amorphous In-Ga-O with In:Ga = 2:1, Ga atom (bonded to 5 O at 1.85 to 2.18 Å), defect-free quenched configuration #5
functional: HSE06 on r2SCAN geometries
remark: such values missed their lab check; a learned potential made the glass
quadrupole coupling C_Q of ⁷¹Ga: 20.3 MHz

amorphous Ga-Zn oxide (Ga:Zn = 1:1), Ga atom (bonded to 4 O at 1.82 to 1.89 Å), defect-free, quenched sample 5
functional: DFT-r2SCAN
remark: such values missed their lab check; a learned potential made the glass
quadrupole coupling C_Q of ⁷¹Ga: 14.4 MHz
field-gradient asymmetry η: 0.64

amorphous In-Ga-Zn oxide (In:Ga:Zn = 1:4:1), Ga atom (bonded to 6 O at 1.90 to 2.21 Å), defect-free, quenched sample 8
functional: DFT-r2SCAN
remark: such values missed their lab check; a learned potential made the glass
quadrupole coupling C_Q of ⁷¹Ga: 26.1 MHz
field-gradient asymmetry η: 0.17

amorphous Ga-Zn oxide (Ga:Zn = 1:2), Ga atom (bonded to 5 O at 1.86 to 2.03 Å), defect-free, quenched sample 4
functional: HSE06 on r2SCAN geometries
remark: such values missed their lab check; a learned potential made the glass
quadrupole coupling C_Q of ⁷¹Ga: -13.5 MHz

amorphous In-Ga-O with In:Ga = 1:5, Ga atom (bonded to 4 O at 1.82 to 1.90 Å) (the highest in coupling of 3 such), defect-free quenched configuration #8
functional: HSE06 on r2SCAN geometries
remark: such values missed their lab check; a learned potential made the glass
quadrupole coupling C_Q of ⁷¹Ga: 22.2 MHz

amorphous Ga2O3 (a-Ga2O3), Ga atom (bonded to 4 O at 1.82 to 1.93 Å), defect-free quenched configuration #6
functional: HSE06 on r2SCAN geometries
remark: such values missed their lab check; a learned potential made the glass
quadrupole coupling C_Q of ⁷¹Ga: -20.4 MHz

amorphous Ga-Zn oxide (Ga:Zn = 5:1), Ga atom (bonded to 5 O at 1.83 to 2.18 Å), defect-free, quenched sample 4
functional: HSE06 on r2SCAN geometries
remark: such values missed their lab check; a learned potential made the glass
quadrupole coupling C_Q of ⁷¹Ga: -11.2 MHz

non-crystalline In–Ga–Zn oxide with [In]:[Ga]:[Zn] = 1:3:6, Ga atom (bonded to 4 O; 3.52 Å from the defect) at interstitial H (charge +1; as a hydroxyl; nearest metals Ga at 2.5 Å, Zn at 2.6 Å, In at 3.0 Å, Zn at 3.0 Å and Zn at 3.1 Å)
functional: HSE06 on r2SCAN geometries
remark: such values missed their lab check; a learned potential made the glass
quadrupole coupling C_Q of ⁷¹Ga: -14.3 MHz

amorphous Ga-Zn-O with Ga:Zn = 1:5, Ga atom (bonded to 4 O at 1.84 to 1.88 Å), defect-free quenched configuration #4
functional: DFT-r2SCAN
remark: such values missed their lab check; a learned potential made the glass
quadrupole coupling C_Q of ⁷¹Ga: 7.4 MHz
field-gradient asymmetry η: 0.54

amorphous In-Ga-O with In:Ga = 1:2, Ga atom (bonded to 4 O; 3.56 Å from the defect) at interstitial H (charge +1; as a hydroxyl; nearest metals Ga at 2.6 Å, Ga at 2.6 Å, Ga at 2.7 Å, Ga at 3.1 Å and In at 3.3 Å)
functional: DFT-r2SCAN
remark: such values missed their lab check; a learned potential made the glass; includes a lasting rearrangement of the glass
quadrupole coupling C_Q of ⁷¹Ga: -12.7 MHz
field-gradient asymmetry η: 0.82

amorphous Ga-Zn-O with Ga:Zn = 2:1, Ga atom (with a share of the trapped electrons; neighbours O at 1.84, 1.91 and 1.95 Å; nearest metal Ga at 2.52 Å; 1.59 Å from the defect) at an O vacancy (charge 0; the missing O was bonded to 2 Ga and 1 Zn; nearest metals Ga at 1.5 Å, Ga at 1.6 Å, Zn at 2.4 Å, Zn at 3.1 Å and Ga at 3.2 Å)
functional: HSE06 on r2SCAN geometries
remark: such values missed their lab check; a learned potential made the glass
quadrupole coupling C_Q of ⁷¹Ga: 16.4 MHz
field-gradient asymmetry η: 0.76

non-crystalline In–Ga–Zn oxide with [In]:[Ga]:[Zn] = 1:2:1, Ga atom (bonded to 5 O at 1.86 to 1.98 Å), defect-free quenched configuration #8
functional: HSE06 on r2SCAN geometries
remark: such values missed their lab check; a learned potential made the glass
quadrupole coupling C_Q of ⁷¹Ga: 12.0 MHz

non-crystalline In–Ga–Zn oxide with [In]:[Ga]:[Zn] = 1:1:2, Ga atom (bonded to 4 O; 3.89 Å from the defect) (the lower in coupling of 2 such) at an O vacancy holding one H (charge +1; as H on metal; the missing O was bonded to 1 In and 2 Zn; nearest metals Zn at 1.9 Å, Zn at 1.9 Å, In at 2.8 Å, Ga at 3.2 Å and Ga at 3.4 Å)
functional: HSE06 on r2SCAN geometries
remark: such values missed their lab check; a learned potential made the glass; the sign means little, as η is near 1
quadrupole coupling C_Q of ⁷¹Ga: -19.1 MHz

non-crystalline In–Ga–Zn oxide with [In]:[Ga]:[Zn] = 3:2:1, Ga atom (bonded to 4 O; 3.63 Å from the defect) at an O vacancy holding one H (charge -1; as H on metal; the missing O was bonded to 2 In, 1 Ga and 1 Zn; nearest metals Ga at 1.6 Å, In at 2.1 Å, In at 2.2 Å, Zn at 2.9 Å and Zn at 3.0 Å)
functional: HSE06 on r2SCAN geometries
remark: such values missed their lab check; a learned potential made the glass; it may ionize in a larger cell; metals trap two of the electrons, and in HSE06 such forms are almost never as stable as charge +1
quadrupole coupling C_Q of ⁷¹Ga: -10.9 MHz

non-crystalline In–Ga–Zn oxide with [In]:[Ga]:[Zn] = 2:1:1, Ga atom (with a share of the trapped electrons; neighbours O at 1.94, 2.04 and 2.04 Å; H at 1.73 Å; nearest metal In at 2.66 Å; 1.53 Å from the defect) at an O vacancy holding one H (charge -1; as H on metal; the missing O was bonded to 1 In, 1 Ga and 1 Zn; nearest metals Ga at 1.5 Å, In at 1.9 Å, Zn at 2.4 Å, Ga at 3.4 Å and Ga at 3.6 Å)
functional: HSE06 on r2SCAN geometries
remark: such values missed their lab check; a learned potential made the glass; it may ionize in a larger cell; metals trap two of the electrons, and in HSE06 such forms are almost never as stable as charge +1
quadrupole coupling C_Q of ⁷¹Ga: 15.4 MHz
field-gradient asymmetry η: 0.74

amorphous In-Ga-Zn oxide (In:Ga:Zn = 1:1:4), Ga atom (bonded to 4 O and 1 H; to 5 O without the defect; 1.74 Å from the defect) at an O vacancy holding one H (charge -1; as H on metal; the missing O was bonded to 2 Ga and 2 Zn; nearest metals Zn at 1.3 Å, Ga at 1.9 Å, Ga at 2.4 Å, Zn at 2.5 Å and Zn at 2.9 Å)
functional: LAK on r2SCAN geometries
remark: such values missed their lab check; a learned potential made the glass; metals trap two of the electrons, and in HSE06 such forms are almost never as stable as charge +1
quadrupole coupling C_Q of ⁷¹Ga: -8.4 MHz